Simulation summary

According to r²SCAN, V4MoRu3 in Pmmm has a net spin moment of 0.2 μ_B/atom.

At the r²SCAN level, monoclinic La4SnSi in P2_1/m, No. 11 shows a net spin moment of 0.0 μ_B/atom.

According to r²SCAN, cubic Ba2Rh3O9 in I23, No. 197 has a net spin moment of 0.4 μ_B/atom.

At the r²SCAN level, orthorhombic Mn8Si in Fmm2, No. 42 shows a net spin moment of 0.6 μ_B/atom.

According to r²SCAN, Sr5Ga2Bi in I4/mcm has a net spin moment of 0.3 μ_B/atom.

At the r²SCAN level, orthorhombic Mg6Ni5Cu in Cmmm, No. 65 shows a net spin moment of 0.1 μ_B/atom.

According to r²SCAN, orthorhombic LaCo5Ga7 in Imm2, No. 44 has a net spin moment of 0.6 μ_B/atom.

According to r²SCAN, MgV2Pt9 in P4/mmm has a net spin moment of 0.0 μ_B/atom.

According to r²SCAN, orthorhombic PdU2S4 in Fdd2, No. 43 has a net spin moment of 0.6 μ_B/atom.

At the r²SCAN+U level, tetragonal Cs2BaPu2O7 in I4/mmm, No. 139 shows a net spin moment of 0.0 μ_B/atom.

At the r²SCAN level, orthorhombic MgMnAlS4 in Imma, No. 74 shows a net spin moment of 0.6 μ_B/atom.

According to r²SCAN, cubic Th2U2N7 in Fd-3m, No. 227 has a net spin moment of 0.0 μ_B/atom.